Simulation summary

| Crystal | Case | Theory | Result |
|---|---|---|---|
| Σ9 (114)[1-10] symmetric tilt grain boundary in bcc Mo | 0 K tensile test along the boundary normal without Poisson contraction, 36-site bicrystal, smallest width 4.5 Å, boundary separation 14 Å, cutoff energy 450 eV, strain referenced to the pristine bicrystal length, tensile positive | RPBE | axial stress at an applied strain of 0% -0.3 GPa; axial stress at an applied strain of 3% 8.6 GPa; axial stress at an applied strain of 6% 16.0 GPa; axial stress at an applied strain of 9% 21.6 GPa; axial stress at an applied strain of 12% 24.8 GPa; axial stress at an applied strain of 12.75% 24.6 GPa |
| fcc Cu Σ5(210)[001] symmetric tilt grain boundary with substitutional Ge | 0.14 nm² of GB area per Ge atom, stretched perpendicular to the GB plane at 0 K, in-plane lattice parameters fixed, bicrystal of 30 sites, 3.6 Å minimum width, GBs 12 Å apart, strain measured from the undoped bicrystal length, tension taken as positive | r2SCAN | axial stress at an applied strain of 0% -3.8 GPa; axial stress at an applied strain of 3% 2.3 GPa; axial stress at an applied strain of 6% 7.5 GPa; axial stress at an applied strain of 9% 11.5 GPa; axial stress at an applied strain of 12% 13.8 GPa; axial stress at an applied strain of 13.5% 13.8 GPa |
| interstitial B at the Σ7 (321)[-111] symmetric tilt grain boundary in bcc W | 0.38 nm² of GB area per B atom, stretched perpendicular to the GB plane at 0 K, in-plane lattice parameters fixed, bicrystal of 60 sites, 5.5 Å minimum width, GBs 13 Å apart, strain measured from the undoped bicrystal length, tension taken as positive | RPBE | axial stress at an applied strain of 15.75% 30.7 GPa |